Calculated properties

[DFT-r2SCAN] interstitial Ni in amorphous Ni50Ta50, relaxed from the largest voids, mean over sites (remark: not checked against measurements; a learned potential made the glass; other atoms move most in some hops): solution energy at the easiest hop's saddle (against bulk Ni) = 1.34 eV